NbPS (011) (Immm, #71), S-terminated, with P beneath
functional: DFT (r2SCAN)
vacuum work function: 5.32 eV

double perovskite ScBa2SbO6, Sc(Sb) center
functional: r2SCAN with HSE06 band edges
number of unpaired electrons (q = +1): 1
number of unpaired electrons (q = 0): 0.00
number of unpaired electrons (q = -1): 1
number of unpaired electrons (q = -2): 0.00

Zn2MgN2 (P-3m1, #164), V(Zn) center
functional: r2SCAN with HSE06 band edges
E(+4/−2) - E_VBM: 0.29 eV
E_CBM - E(+4/−2): 1.16 eV

CuGePS (R3m, #160), substitutional dysprosium impurity at the copper site
functional: hybrid DFT (HSE06)
remark: further charges may be stable; 4f levels left out
E(+2/+1) - E_VBM: 0.54 eV
E_CBM - E(+2/+1): 0.10 eV
E(+1/0) - E_VBM: 0.62 eV
donor ionization energy (+1/0): 0.03 eV